DFT results

compound & space group & system & functional & remark & work function [eV] \\
\hline
D024 ZrPt3 & P63/mmc & (0001) surface, 11.5 Å film & SG4 & - & 4.92 \\
Sc3SiSe2 & C2/c & (010) facet, film 17.2 angstroms in thickness & HSE06 & - & 3.69 \\
RuH & Fm-3m & (110) facet, film 7.0 angstroms in thickness & HISS & - & 4.53 \\
CuNb2Se6 & - & nanosheet & r2SCAN+rVV10 & - & 5.27 \\
TaMoSe4 & Pm & nanosheet, number of layers: 1 & HSE06+D3(BJ) & - & 5.66 \\
Ba2Ir3O8 & C2/m & (110) facet, film 5.6 angstroms in thickness & HSE06 & - & 3.36 \\
W2Fe3Si & P6_3/mmc & (10-10) facet, film 8.1 angstroms in thickness & r2SCAN & doubtful & 4.68 \\
Sn3Ge4C & P3m1 & (11-20) facet, film 6.1 angstroms in thickness & HISS & - & 4.42 \\
Co4Ni & I4/m & (110) surface, 3.9 Å film & vdW-DF-C09 & - & 3.95 \\
Ti2Au2C & R-3m & (10-11) surface, 5.2 Å film & PBEsol & - & 3.95 \\
Zr2TiGa2 & P4/mbm & (101) facet, film 9.9 angstroms in thickness & r2SCAN & doubtful & 3.64 \\
L21 HfNi2Sn & - & (110) facet, film 11.0 angstroms in thickness & r2SCAN & - & 4.24 \\
Cu3Si & - & (0001)-oriented film, thickness ~8 Å, Au replacing the outermost Cu atoms & HSE06 & doubtful & 5.06 \\
NbCu2 & P6/mmm & (10-10) facet, film 11.0 angstroms in thickness & WC & - & 4.99 \\
Ti6CoCu5 & Cmm2 & (010) facet, film 12.9 angstroms in thickness & HSE06 & - & 4.26 \\
HfZr2S3Se3 & - & V_S^× (next to 1 Hf and 2 Zr) in a sheet, 27-site supercell & PBEsol & doubtful & 5.02 \\
Zr3VIn2C2 & P3m1 & (11-20) facet, film 8.1 angstroms in thickness & TASK & - & 2.69 \\
RhPt4 & R-3m & (0001) facet, film 11.2 angstroms in thickness & r2SCAN+SOC & - & 5.62 \\
MoRu2Ni & Imm2 & (100) facet, film 8.1 angstroms in thickness & r2SCAN+rVV10 & - & 4.46 \\
Ca4IrCu & C2/c & (001) facet, film 10.6 angstroms in thickness & HISS & - & 2.75 \\
Y6Bi5Te & C2/m & (010) facet, film 13.2 angstroms in thickness & HSE06 & - & 3.65 \\
GaAl2C & P63/mmc & (10-10) surface, 10.6 Å film & LDA & - & 4.26 \\
Ge2Te3 & R-3m & nanosheet, 2 ML & LDA & - & 4.99 \\
LaCoSb2 & P4/nmm & (100) facet, film 8.7 angstroms in thickness & WC & - & 3.51 \\